Computed values

1. ordered Ga0.875Al0.125As in F-43m, cubic, substitutional Na impurity at the Ga site, ordered alloy, 24g site, 4 As neighbours at a mean 2.46 Å: DD-RSH-CAM (remark: a lower state may be missing; spin-orbit coupling matters here, and is left out; may be too deep; a less sure level) transition level above valence band (-1/-2) 0.78 eV, transition level below conduction band (-1/-2) 0.92 eV
2. ordered Mg0.5Zn0.5Se in P-4m2, tetragonal, substitutional Fe impurity at the Zn site, ordered alloy: DD-RSH-CAM (remark: less sure for a partly filled d or f shell; this method missed its lab check) transition level above valence band (+1/0) 0.91 eV, transition level below conduction band (+1/0) 2.84 eV
3. cubic Y2O3 in Ia-3, Ca on Y's site next to a vacancy of O, in its lowest form at each charge: r2SCAN (remark: not checked against measurements) transition level above valence band (0/-1) 3.90 eV, pressure coefficient of the transition level's height above the valence band (0/-1) 12 meV/GPa, pressure coefficient of the transition level's depth below the conduction band (0/-1) 15 meV/GPa
4. Al on Se's site in free-standing monolayer 1T-PtSe2: r²SCAN+rVV10+SOC (remark: such values missed their lab check) transition level above valence band (+1/0) -0.04 eV, transition level below conduction band (+1/0) 1.44 eV, transition level relative to the vacuum level (+1/0) -5.80 eV, transition level above valence band (0/-1) 0.75 eV, transition level below conduction band (0/-1) 0.65 eV, transition level relative to the vacuum level (0/-1) -5.00 eV
5. ordered Mg0.75Cd0.25Te in P-43m, cubic, interstitial F, ordered alloy: DD-RSH-CAM (remark: a lower state may be missing; spin-orbit coupling matters here, and is left out; this method missed its lab check) transition level above valence band (+1/-1) 0.81 eV, transition level below conduction band (+1/-1) 2.55 eV
6. 4H-SiC in P63mc, Sc on Si's site next to Si on C's site, in its lowest form at each charge: r2SCAN (remark: its two charges lie on unlike sites or axes; not checked against measurements) transition level above valence band (+1/0) 0.39 eV, pressure coefficient of the transition level's height above the valence band (+1/0) 32 meV/GPa, pressure coefficient of the transition level's depth below the conduction band (+1/0) -29 meV/GPa
7. InAl3P4 in P-43m, interstitial Cr, an ordered alloy: r²SCAN with HSE06 band edges (remark: a lower state may be missing; less sure for a partly filled d or f shell; the host's gap may be too narrow) transition level above valence band (+2/+1) 0.34 eV, transition level below conduction band (+2/+1) 2.06 eV, transition level above valence band (+1/0) 2.35 eV, transition level below conduction band (+1/0) 0.05 eV
8. corundum (alumina), defect pair of interstitial H and a substitutional C impurity at the O site, total magnetization (μB): 1 for q = +2, 0 for q = +1, metastable minimum for q = +2: r2SCAN (remark: one charge is never the lowest (negative U); this method missed its lab check) transition level above valence band (+2/+1) 1.14 eV, transition level below conduction band (+2/+1) 6.01 eV